DFT results

[r2SCAN+U] Pb₂Cu₃B₄O₁₁ in P2/c: field gradient Vzz (Pb) = -27.1 ×10²¹ V/m², field gradient's asymmetry (Pb) = 0.98
[r2SCAN] LaRh₂Al₉ in P6/mmm: reflectance (450 nm) = 58 %, reflectance (550 nm) = 62 %, reflectance (633 nm) = 65 %, reflectance (650 nm) = 65 %
[r2SCAN shifted to the HSE06 gap] SrSnF₄ in P4/mmm: onset of direct absorption at 1 per μm = 5.41 eV, calculated onset above band gap = 1.26 eV, onset of direct absorption at 10 per μm = 5.50 eV, direct absorption at 589 nm = 0.00 per μm, efficiency of an ideal solar cell 0.5 μm thick by direct absorption = 0.0 %
[r2SCAN] BaSrCu3AmO6 in P4mm (remark: Two compounds that might be among its lowest competing phases, Ba8Sr2Cu15Am5O35 (structure by analogy, space group Pmm2, with 65 atoms in its primitive cell) and Ba5Sr2Cu5Am8O25 (structure by analogy, space group Pbam, with 90 atoms in its primitive cell), went uncalculated, so the energy above the hull may be too low): energy above hull = 46 meV/atom